DFT results

MEAM (force field) run on TiAl2 [Cmmm], +1.2% uniaxial strain along [100] finished: lowest optical phonon at the zone centre (negative if imaginary) = 174.5 cm⁻¹
DFT (LDA) run on MgBe2P2 [P-3m1] finished: lowest optical phonon at the zone centre (negative if imaginary) = 162.5 cm⁻¹, mean electronic relative permittivity = 9.691, long-wavelength refractive index (mean over directions) = 3.113, birefringence (extraordinary less ordinary index) = 0.048